Computed values

Ga2Al5As2Sb5 [R3m], neutral Al-on-Sb antisite (site 2 of 5), 42-atom cell; HISS (remark: doubtful: the moment doesn't fit the electron count, so bands are partly filled on this k-mesh); total magnetization of the cell: 1 μ_B; maximum local spin moment: 0.163 μ_B
Sc4CN [P2/m], neutral missing nitrogen atom (VN), 24-atom host supercell; v2-sregTM; average DOS within approximately ±0.4 eV of the Fermi level: 0.837 states/eV per atom